Computed values

Compound  Symmetry  Method  Result
Na3USn2Se6  C2/m  r2SCAN+rVV10  electron effective mass mn* (density of states) 10 m_e; CB effective density of states at 300 K 8e+20 cm⁻³; ΔE to next CB (same spin) 0.01 eV; hole effective mass mh* 0.90 m_e; DOS effective mass m*_DOS (holes) 2.3 m_e; effective valence band density of states (300 K) 9e+19 cm⁻³
Nd3NbO7  Cmcm  DFT-r2SCAN  electron effective mass mn* (density of states) 7.3 m_e; CB effective density of states at 300 K 5e+20 cm⁻³; energy of the next conduction band above the lowest one 0.18 eV; hole effective mass mh* 1.9 m_e; DOS effective mass m*_DOS (holes) 2.4 m_e; effective valence band density of states (300 K) 9.2e+19 cm⁻³
AmO2F2  R-3m  r2SCAN+rVV10  electron effective mass mn* (density of states) 16 m_e; CB effective density of states at 300 K 1.6e+21 cm⁻³; ΔE to next CB (same spin) 0.70 eV; hole effective mass mh* 17 m_e; DOS effective mass m*_DOS (holes) 23 m_e; effective valence band density of states (300 K) 2.7e+21 cm⁻³
In3AsSe2S  Pmn2_1  r2SCAN+rVV10  electron effective mass mn* (density of states) 0.13 m_e; CB effective density of states at 300 K 1.1e+18 cm⁻³; energy of the next conduction band above the lowest one 1.00 eV; hole effective mass mh* 1.0 m_e; DOS effective mass m*_DOS (holes) 2.1 m_e; effective valence band density of states (300 K) 7.8e+19 cm⁻³
Bi2Se2S  Immm  r2SCAN+rVV10  electron effective mass mn* (density of states) 0.47 m_e; CB effective density of states at 300 K 8.2e+18 cm⁻³; energy of the next conduction band above the lowest one 0.29 eV; hole effective mass mh* 0.20 m_e; DOS effective mass m*_DOS (holes) 0.76 m_e; effective valence band density of states (300 K) 1.7e+19 cm⁻³
Ca4BiTe2I  I4/mmm  r2SCAN+rVV10  electron effective mass mn* (density of states) 0.63 m_e; CB effective density of states at 300 K 1.2e+19 cm⁻³; energy of the next conduction band above the lowest one 0.00 eV; hole effective mass mh* 0.62 m_e; DOS effective mass m*_DOS (holes) 0.73 m_e; effective valence band density of states (300 K) 1.6e+19 cm⁻³
K3MoO4  Pmn2_1  r2SCAN+U  electron effective mass mn* (density of states) 0.48 m_e; CB effective density of states at 300 K 8.4e+18 cm⁻³; ΔE to next CB (same spin) 0.99 eV; opposite-spin CB edge relative to the overall CB minimum 0.23 eV; hole effective mass mh* 13 m_e; DOS effective mass m*_DOS (holes) 9.8 m_e
Eu2(CN2)Br2  C2/m  DFT-r2SCAN  electron effective mass mn* (density of states) 1.2 m_e; CB effective density of states at 300 K 3.2e+19 cm⁻³; ΔE to next CB (same spin) 0.23 eV; opposite-spin CB edge relative to the overall CB minimum 0.42 eV; hole effective mass mh* 19 m_e; DOS effective mass m*_DOS (holes) 9.5 m_e
Rb2CeCu3F12  Cm  DFT-r2SCAN  electron effective mass mn* (density of states) 35 m_e; CB effective density of states at 300 K 5.3e+21 cm⁻³; ΔE to next CB (same spin) 0.12 eV; opposite-spin CB edge relative to the overall CB minimum 0.01 eV; DOS effective mass m*_DOS (holes) 19 m_e; effective valence band density of states (300 K) 2.1e+21 cm⁻³
GeO2  I4_1/amd  DFT-r2SCAN  electron effective mass mn* (density of states) 0.29 m_e; CB effective density of states at 300 K 4e+18 cm⁻³; energy of the next conduction band above the lowest one 3.05 eV; hole effective mass mh* 2.8 m_e; DOS effective mass m*_DOS (holes) 9.4 m_e; effective valence band density of states (300 K) 7.2e+20 cm⁻³
Rb2CrVS4  C2/c  r2SCAN+rVV10  electron effective mass mn* (density of states) 8.4 m_e; CB effective density of states at 300 K 6.2e+20 cm⁻³; ΔE to next CB (same spin) 0.01 eV; hole effective mass mh* 37 m_e; DOS effective mass m*_DOS (holes) 13 m_e; effective valence band density of states (300 K) 1.1e+21 cm⁻³
MgP4O11  Cmce  DFT-r2SCAN  electron effective mass mn* (density of states) 0.57 m_e; CB effective density of states at 300 K 1.1e+19 cm⁻³; energy of the next conduction band above the lowest one 0.77 eV; DOS effective mass m*_DOS (holes) 20 m_e; effective valence band density of states (300 K) 2.2e+21 cm⁻³; energy separation between the two highest valence bands 0.00 eV
NaCeP2Se6  P2_1/c  r2SCAN+rVV10  electron effective mass mn* (density of states) 19 m_e; CB effective density of states at 300 K 2e+21 cm⁻³; ΔE to next CB (same spin) 0.00 eV; opposite-spin CB edge relative to the overall CB minimum 0.58 eV; DOS effective mass m*_DOS (holes) 20 m_e; effective valence band density of states (300 K) 2.3e+21 cm⁻³
C14H6AgN7O3  Cm  r2SCAN+rVV10  electron effective mass mn* (density of states) 6.6 m_e; CB effective density of states at 300 K 4.2e+20 cm⁻³; energy of the next conduction band above the lowest one 0.00 eV; hole effective mass mh* 2.5 m_e; DOS effective mass m*_DOS (holes) 8.6 m_e; effective valence band density of states (300 K) 6.3e+20 cm⁻³
Sr2AuN  R3m  DFT-r2SCAN  electron effective mass mn* (density of states) 0.72 m_e; CB effective density of states at 300 K 1.5e+19 cm⁻³; energy of the next conduction band above the lowest one 1.87 eV; hole effective mass mh* 8.4 m_e; DOS effective mass m*_DOS (holes) 19 m_e; effective valence band density of states (300 K) 2e+21 cm⁻³
K2Al2O(PO4)2  P-1  DFT-r2SCAN  electron effective mass mn* (density of states) 0.52 m_e; CB effective density of states at 300 K 9.3e+18 cm⁻³; energy of the next conduction band above the lowest one 2.47 eV; hole effective mass mh* 5.4 m_e; DOS effective mass m*_DOS (holes) 4.9 m_e; effective valence band density of states (300 K) 2.7e+20 cm⁻³
FeGa2(PO4)3  C2  r2SCAN+U  electron effective mass mn* (density of states) 28 m_e; CB effective density of states at 300 K 3.7e+21 cm⁻³; ΔE to next CB (same spin) 0.12 eV; DOS effective mass m*_DOS (holes) 17 m_e; effective valence band density of states (300 K) 1.8e+21 cm⁻³; separation of the two highest valence bands in the VBM spin channel 0.07 eV
KAuI6  P-1  r2SCAN+rVV10  electron effective mass mn* (density of states) 1.7 m_e; CB effective density of states at 300 K 5.3e+19 cm⁻³; energy of the next conduction band above the lowest one 0.87 eV; hole effective mass mh* 1.5 m_e; DOS effective mass m*_DOS (holes) 1.8 m_e; effective valence band density of states (300 K) 6.2e+19 cm⁻³
Sc2GeTe4  C2/m  r2SCAN+rVV10  electron effective mass mn* (density of states) 0.81 m_e; CB effective density of states at 300 K 1.8e+19 cm⁻³; energy of the next conduction band above the lowest one 0.43 eV; hole effective mass mh* 0.55 m_e; DOS effective mass m*_DOS (holes) 0.95 m_e; effective valence band density of states (300 K) 2.3e+19 cm⁻³
Cd3Zn3(BO3)4  R3  DFT-r2SCAN  electron effective mass mn* (density of states) 0.40 m_e; CB effective density of states at 300 K 6.4e+18 cm⁻³; energy of the next conduction band above the lowest one 3.22 eV; hole effective mass mh* 2.3 m_e; DOS effective mass m*_DOS (holes) 2.6 m_e; effective valence band density of states (300 K) 1.1e+20 cm⁻³
CrTa2O5N  Cm  r2SCAN+U  electron effective mass mn* (density of states) 1.5 m_e; CB effective density of states at 300 K 4.7e+19 cm⁻³; ΔE to next CB (same spin) 0.17 eV; hole effective mass mh* 6.2 m_e; DOS effective mass m*_DOS (holes) 6.5 m_e; effective valence band density of states (300 K) 4.2e+20 cm⁻³
AmTiSbO6  P312  DFT-r2SCAN  electron effective mass mn* (density of states) 4.4 m_e; CB effective density of states at 300 K 2.3e+20 cm⁻³; ΔE to next CB (same spin) 0.82 eV; opposite-spin CB edge relative to the overall CB minimum 0.80 eV; hole effective mass mh* 8.5 m_e; DOS effective mass m*_DOS (holes) 5.0 m_e
AgAsO3  C2/m  DFT-r2SCAN  electron effective mass mn* (density of states) 0.29 m_e; CB effective density of states at 300 K 4e+18 cm⁻³; energy of the next conduction band above the lowest one 3.63 eV; hole effective mass mh* 1.2 m_e; DOS effective mass m*_DOS (holes) 3.5 m_e; effective valence band density of states (300 K) 1.6e+20 cm⁻³
Ce5C2Br9  Pnma  r2SCAN+U  electron effective mass mn* (density of states) 25 m_e; CB effective density of states at 300 K 3.2e+21 cm⁻³; ΔE to next CB (same spin) 0.00 eV; opposite-spin CB edge relative to the overall CB minimum 0.00 eV; hole effective mass mh* 5.3 m_e; DOS effective mass m*_DOS (holes) 4.3 m_e
ZnPtTeO6  P-31c  DFT-r2SCAN  electron effective mass mn* (density of states) 0.40 m_e; CB effective density of states at 300 K 6.3e+18 cm⁻³; energy of the next conduction band above the lowest one 0.99 eV; hole effective mass mh* 3.3 m_e; DOS effective mass m*_DOS (holes) 11 m_e; effective valence band density of states (300 K) 9.7e+20 cm⁻³
K2B2Se7  C2/c  r2SCAN+rVV10  electron effective mass mn* (density of states) 2.1 m_e; CB effective density of states at 300 K 7.4e+19 cm⁻³; energy of the next conduction band above the lowest one 0.12 eV; hole effective mass mh* 1.7 m_e; DOS effective mass m*_DOS (holes) 2.0 m_e; effective valence band density of states (300 K) 7.2e+19 cm⁻³
RbK3Te2  P-4m2  r2SCAN+rVV10  electron effective mass mn* (density of states) 0.31 m_e; CB effective density of states at 300 K 4.4e+18 cm⁻³; energy of the next conduction band above the lowest one 0.68 eV; hole effective mass mh* 21 m_e; DOS effective mass m*_DOS (holes) 13 m_e; effective valence band density of states (300 K) 1.2e+21 cm⁻³
solongoite Ca2[B3O4(OH)4]Cl  -  DFT-r2SCAN  electron effective mass mn* (density of states) 0.57 m_e; CB effective density of states at 300 K 1.1e+19 cm⁻³; energy of the next conduction band above the lowest one 0.51 eV; hole effective mass mh* 10 m_e; DOS effective mass m*_DOS (holes) 7.4 m_e; effective valence band density of states (300 K) 5e+20 cm⁻³
Sr2GaAlSe5  Cmc2_1  r2SCAN+rVV10  electron effective mass mn* (density of states) 0.65 m_e; CB effective density of states at 300 K 1.3e+19 cm⁻³; energy of the next conduction band above the lowest one 0.22 eV; hole effective mass mh* 0.90 m_e; DOS effective mass m*_DOS (holes) 1.3 m_e; effective valence band density of states (300 K) 3.7e+19 cm⁻³
SmZn3P3  P6_3/mmc  DFT-r2SCAN  electron effective mass mn* (density of states) 1.3 m_e; CB effective density of states at 300 K 3.7e+19 cm⁻³; energy of the next conduction band above the lowest one 0.00 eV; hole effective mass mh* 0.43 m_e; DOS effective mass m*_DOS (holes) 0.71 m_e; effective valence band density of states (300 K) 1.5e+19 cm⁻³
CuCdAlS3  Cm  DFT-r2SCAN  electron effective mass mn* (density of states) 0.21 m_e; CB effective density of states at 300 K 2.5e+18 cm⁻³; energy of the next conduction band above the lowest one 1.39 eV; hole effective mass mh* 1.0 m_e; DOS effective mass m*_DOS (holes) 3.3 m_e; effective valence band density of states (300 K) 1.5e+20 cm⁻³
Cs2LiAgSe2  Ibam  r2SCAN+rVV10  electron effective mass mn* (density of states) 0.28 m_e; CB effective density of states at 300 K 3.7e+18 cm⁻³; energy of the next conduction band above the lowest one 0.02 eV; hole effective mass mh* 1.1 m_e; DOS effective mass m*_DOS (holes) 1.4 m_e; effective valence band density of states (300 K) 4.1e+19 cm⁻³